DFT results

At the r²SCAN with spin-orbit coupling level, plattnerite (lead dioxide) shows a band gap calculated with r2SCAN including spin-orbit coupling of 0.00 eV. At the r²SCAN with spin-orbit coupling level, ThCuGeP in P4/nmm shows a band gap calculated with r2SCAN including spin-orbit coupling of 0.00 eV. According to r²SCAN with spin-orbit coupling, Ba₂AuSb₂Cl in Pm has a band gap calculated with r2SCAN including spin-orbit coupling of 0.00 eV and a topological bandgap Eg from r2SCAN of 0.00 eV. According to r²SCAN with spin-orbit coupling, RbSnBi in P6₃mc has a band gap calculated with r2SCAN including spin-orbit coupling of 0.12 eV and a topological bandgap Eg from r2SCAN of 0.12 eV. At the r²SCAN with spin-orbit coupling level, Tl₂SnO₂ in R3̄m shows a band gap calculated with r2SCAN including spin-orbit coupling of 0.00 eV. According to r²SCAN with spin-orbit coupling, Cu2HgSiTe4 in P-42m has a band gap calculated with r2SCAN including spin-orbit coupling of 0.00 eV and a topological bandgap Eg from r2SCAN of 0.00 eV. At the r²SCAN with spin-orbit coupling level, TlBi in Cmcm shows a band gap calculated with r2SCAN including spin-orbit coupling of 0.00 eV and a topological bandgap Eg from r2SCAN of 0.00 eV. At the r²SCAN with spin-orbit coupling level, Ba2Sb2HCl in Pm shows a band gap calculated with r2SCAN including spin-orbit coupling of 0.09 eV and a topological bandgap Eg from r2SCAN of 0.09 eV. At the r²SCAN with spin-orbit coupling level, KHgAs in P4/nmm shows a band gap calculated with r2SCAN including spin-orbit coupling of 0.00 eV and a topological bandgap Eg from r2SCAN of 0.00 eV. According to r²SCAN with spin-orbit coupling, 1T-SnSe2 in P-3m1 has a band gap calculated with r2SCAN including spin-orbit coupling of 0.86 eV and a topological bandgap Eg from r2SCAN of 0.00 eV. At the r²SCAN with spin-orbit coupling level, PdTl₄I₂ in I4/mmm shows a band gap calculated with r2SCAN including spin-orbit coupling of 0.00 eV and a topological bandgap Eg from r2SCAN of 0.00 eV.